Calculated properties

Calculations on V_O with added H near the a-HfO$_2$/a-Al$_2$O$_3$ interface (d$_{int}$ = 0.9 Å (in a-HfO$_2$, from interface #1)) with HSE06 (remark: one site in one model; a metastable level; the glass itself may hold the carrier; the passivant doesn't stay bonded at the defect; includes a wider rearrangement of the stack; this method missed its lab check) yield a (+3/+2) charge transition level above the VBM of amorphous HfO$_2$ of 4.97 eV.
With HISS, we obtain for interstitial H atom in the vicinity of the a-HfO$_2$/a-SiO$_2$ interface (amorphous HfO$_2$ layer, 4.0 Å away from interface 1, bonded to 1 oxygen when the charge is +2 and to 3 hafnium when it is -1) (remark: one site in one model; a metastable level in HSE06; the H stays a proton, with its electrons on the stack's own atoms; its depth differs with its charge; the same calculation in HSE06 missed its lab check) a (0/-1) charge transition level above the VBM of amorphous HfO$_2$ of 2.97 eV.